{"compound": "Ga-Zn-O in the amorphous phase (Ga:Zn at. ratio 1:1)", "system": "Zn atom (bonded to 5 O; 2.69 Å from the defect) at an O vacancy (charge 0; the missing O was bonded to 2 Ga and 1 Zn; nearest metals Ga at 1.2 Å, Ga at 1.7 Å, Zn at 2.7 Å, Ga at 3.1 Å and Zn at 3.3 Å)", "method": "LAK on r²SCAN geometries", "remark": "such values missed their lab check; a learned potential made the glass", "⁶⁷Zn NMR quadrupolar coupling parameter C_Q [MHz]": -30.0}